Computed values

1. Rb₅GdO₄ (I4̄m2): DFT-r2SCAN formation energy per atom -1.74 eV per atom
2. ordered PtI₁.₅Cl₀.₅ (P2₁/c): r2SCAN+rVV10 formation energy per atom -0.25 eV per atom
3. Ba₂CuNiN₂ (P1̄): DFT-r2SCAN V/N 20.4 Å³/atom
4. half-Heusler TiNiSn(100) surface, spin polarization neglected: r2SCAN+rVV10 surface energy 2.28 J m⁻²
5. PH₃ on the Zn site of Zn-doped MgO(001) at an applied strain of −3%: VASP (PBE-D3) binding energy 0.184 eV
6. Ca₃Ni₇In₂ (R3m): DFT-r2SCAN crystallographic density D_x 6.67 g/cm³, cohesive energy (E_coh) 3.80 eV per atom, density of states at the Fermi energy 0.492 per eV per atom
7. CuAlTe₂ (P4̄2m): r2SCAN+D4 calculated minimum vertical gap between the valence and conduction bands 0.58 eV [experimental value: CuAlTe2 (chalcopyrite, I-42d): band gap 2.06 eV (300 K)]
8. BaPt₃Al₄ (P4/mmm): DFT-r2SCAN V/N 19.8 Å³/atom